{"compound": "fluorinated α-Al2O3(0001), with 15.3 bridging F per nm²", "system": "etch step *AlF3 + HF(g) → *AlF3-F + H (on 1 O) (HF splitting its H-F bond), lateral cell size: 1.37 nm²", "method": "HSE06-D3(BJ)//r2SCAN+rVV10", "remark": "not checked against measurements; a lower path may exist; a surface atom is also pulled from its site; the reacting atom has left the lattice", "reverse barrier [eV]": 3.44}
{"compound": "Ni4Sc3Ge4", "space_group": "Immm, orthorhombic", "system": "structure optimized with r2SCAN, axes chosen so that c > b > a", "method": "r2SCAN", "ballistic-limit conductance per cross-sectional area, current crossing the (001) plane [×10¹⁵ S/m²]": 0.309, "ballistic-limit conductance per cross-sectional area, current crossing the (100) plane [×10¹⁵ S/m²]": 0.387, "ballistic-limit conductance per cross-sectional area, current crossing the (010) plane [×10¹⁵ S/m²]": 0.263, "ballistic-limit conductance per cross-sectional area, current crossing the (110) plane [×10¹⁵ S/m²]": 0.363, "ballistic-limit conductance per cross-sectional area, current crossing the (101) plane [×10¹⁵ S/m²]": 0.382, "ballistic-limit conductance per cross-sectional area, current crossing the (011) plane [×10¹⁵ S/m²]": 0.280}
{"compound": "COOH(a) → CO2(a) + H(a) on the Ru(0001) surface with a preadsorbed oxygen density of 11.8 atoms/nm²", "system": "periodic surface cell of 1.02 square nanometres", "method": "harmonic transition-state theory on rev-vdW-DF2", "remark": "this method missed its lab check on clean surfaces' barriers", "log10 of the forward rate coefficient in s⁻¹ at 200 °C": -0.4, "log10 of the forward rate coefficient in s⁻¹ at 300 °C": 1.9, "log10 of the forward rate coefficient in s⁻¹ at 400 °C": 3.6, "300 °C reverse rate constant per site at unit coverages, log10(k/s⁻¹)": -3.2}
{"compound": "polar orthorhombic (Pca21) HfO2 with Ba on 3.12% of the cation sites and compensating vacancies on 1.56% of the O sites", "system": "(111) film at +1% biaxial strain, one quasi-random Hf31BaO63 cell, uniform polarization reversal through the tetragonal structure", "method": "LDA", "remark": "not checked against measurements; the tetragonal structure is distorted", "ΔE_sw (switching barrier) [meV per formula unit]": 70.6, "relative energy of the reversed state (initial state = 0, dopants not redistributed) [meV per formula unit]": 42.6, "c-axis spontaneous polarization, half the polarization change on switching [μC/cm2]": 49.1}
{"compound": "Pt (platinum)", "space_group": "Fm-3m, cubic", "method": "PBEsol + non-self-consistent spin-orbit coupling", "remark": "not checked against measurements", "bulk ballistic conductance per unit area along [100] at room temperature [×10¹⁵ S/m²]": 1.76}
{"compound": "AuCu3", "space_group": "Pm-3m, cubic", "system": "glide on (111) with slip vector 1/6[11-2], interplanar spacing at the slip plane 2.12 Å, 2% biaxial tensile strain in the slip plane", "method": "PBEsol on r2SCAN geometries", "remark": "not checked against measurements", "unstable stacking fault energy γ_usf with relaxation only normal to the slip plane [mJ/m²]": 228, "generalized stacking fault energy (GSFE) at the end of the slip path, relaxed only normal to the fault plane [mJ/m²]": 186}
{"compound": "gas-phase dissociative electron attachment e⁻ + SiH2MeCl → SiH2Cl + CH3⁻", "method": "r2SCAN-D4//ωB97X-D3(BJ)", "remark": "not checked against measurements", "thermochemical threshold at 0 K [eV]": 3.70}
{"compound": "NF3 adsorbed on H-terminated 4H-SiC(0001), with one H on each top Si atom", "system": "1.02 intact molecules per nm²", "method": "HSE06-D3//r2SCAN+rVV10", "remark": "not checked against measurements", "binding energy to the surface (negative if bound) [eV]": -0.11}
{"compound": "amorphous InGaZnO4 of low density (5.53 g/cm³)", "system": "O atom (bonded to 3 In and 1 Zn; 2.67 Å from the defect) at an O vacancy holding two H (charge +2; as one H on metal and a hydroxyl; the missing O was bonded to 3 In and 1 Ga; nearest metals Ga at 1.9 Å, In at 2.3 Å, In at 2.4 Å, In at 2.6 Å and In at 3.5 Å)", "method": "LAK on r2SCAN geometries", "remark": "such values missed their lab check; a learned potential made the glass; includes a lasting rearrangement of the glass", "oxygen-17 quadrupolar coupling C_Q [MHz]": 3.14}
{"compound": "activated complex in the gas-phase protolytic reaction between WF6 and H2O2 that yields W(OOH)F5 and HF", "system": "reaction path with spin multiplicity 1", "method": "ωB97X-D3(BJ)", "W-F distance (breaking bond) [Å]": 2.25, "Mayer bond order for the W-F bond being cleaved": 0.40, "H-O distance (breaking bond) [Å]": 1.37, "Mayer bond order for the H-O bond being cleaved": 0.28, "distance between the W and O atoms of the bond being made [Å]": 2.08, "forming-bond W-O Mayer BO": 0.81}
{"compound": "gas-phase dissociative ionization e⁻ + SnMe3(NHMe) → SnMe2(NHMe) + CH3⁺ + 2 e⁻", "method": "ωB97M-V//ωB97X-D3(BJ)", "remark": "not checked against measurements", "thermochemical threshold at 0 K [eV]": 12.59}
{"compound": "NiAl (nickel monoaluminide)", "space_group": "Pm-3m, cubic", "system": "shear displacement by [001] across the (100) plane", "method": "r2SCAN", "magnitude of the slip displacement vector [Å]": 2.864}
{"compound": "PtAl2", "space_group": "Fm-3m", "system": "fluorite-type structure, in tension along [100], other stresses relaxed", "method": "r2SCAN", "remark": "past the first instability in r2SCAN", "relative change in volume ΔV/V_0 under 40% tensile strain [%]": 11.4, "relative change in volume ΔV/V_0 under 42.5% tensile strain [%]": 12.6, "relative change in volume ΔV/V_0 under 45% tensile strain [%]": 13.8, "relative change in volume ΔV/V_0 under 47.5% tensile strain [%]": 15.1, "relative change in volume ΔV/V_0 under 50% tensile strain [%]": 16.3, "relative change in volume ΔV/V_0 under 52.5% tensile strain [%]": 17.6}
{"compound": "the reaction SiH2Br* → SiH2* + Br* on Si-terminated C54-TiSi2(111)", "method": "RPBE//rev-vdW-DF2", "forward activation barrier from the adsorbed reactant [eV]": 0.06}
{"compound": "SiCl4 + CH3CH(CH3)OH → SiCl3OCH(CH3)2 + HCl (gas-phase protonolysis)", "method": "PW6B95-D3(BJ)//ωB97X-D3(BJ)", "Δ_rH(298 K) [kJ/mol]": -31.3}
{"compound": "gas-phase reaction SeMe(NHtBu) → SeMe + NHtBu", "method": "r2SCAN-D4//PBE0-D3(BJ)", "remark": "not checked against measurements", "bond dissociation energy at 298 K (as an enthalpy) [kJ/mol]": 207.9}